monoclinic RbBa2I5 (No. 14) was studied in r2SCAN meta-GGA, where its rigidity modulus equals 8 GPa and its modulus of elasticity equals 19 GPa. cubic Fe6Ga2B (No. 225) was studied in r2SCAN meta-GGA, where its rigidity modulus equals 30 GPa and its modulus of elasticity equals 83 GPa. SrTi2Nb2O6 (P4/mmm) was studied in r2SCAN meta-GGA, where its rigidity modulus equals 104 GPa and its modulus of elasticity equals 264 GPa. Within r2SCAN meta-GGA, PbMgO3 (R3c) is found to have a rigidity modulus of 73 GPa and a modulus of elasticity of 186 GPa. Within r2SCAN meta-GGA, tetragonal KMgBi (No. 129) is found to have a rigidity modulus of 14 GPa and a modulus of elasticity of 36 GPa. hexagonal BaPd2Sn (No. 194) was studied in r²SCAN+rVV10, where its rigidity modulus equals 25 GPa and its modulus of elasticity equals 65 GPa. Within r2SCAN meta-GGA, rhombohedral CaLaC (No. 160) is found to have a rigidity modulus of 13 GPa and a modulus of elasticity of 34 GPa. U2AsN2 (P-3m1) was studied in r2SCAN meta-GGA, where its rigidity modulus equals 78 GPa and its modulus of elasticity equals 196 GPa. Within DFT (PBEsol), triclinic Fe7Al12 (No. 2) is found to have a rigidity modulus of 75.4 GPa and a modulus of elasticity of 191 GPa. Within r2SCAN meta-GGA, hexagonal ZnTi4N3 (No. 194) is found to have a rigidity modulus of 126 GPa and a modulus of elasticity of 312 GPa. monoclinic HgZn2Te3 (No. 9) was studied in r²SCAN+rVV10, where its rigidity modulus equals 21 GPa and its modulus of elasticity equals 54 GPa. Ag2MgGeTe4 (I-4) was studied in r2SCAN meta-GGA, where its rigidity modulus equals 14 GPa and its modulus of elasticity equals 37 GPa. triclinic Mn4Al11 (No. 2) was studied in DFT (PBEsol), where its rigidity modulus equals 91 GPa and its modulus of elasticity equals 223 GPa. orthorhombic Mn2Co3Al (No. 65) was studied in r2SCAN meta-GGA, where its rigidity modulus equals 124 GPa and its modulus of elasticity equals 308 GPa. Within r2SCAN meta-GGA, Li(O2)4 (R-3m) is found to have a rigidity modulus of 11 GPa and a modulus of elasticity of 28 GPa. Within r2SCAN meta-GGA, Al4C2SeS (R3m) is found to have a rigidity modulus of 26 GPa and a modulus of elasticity of 65 GPa.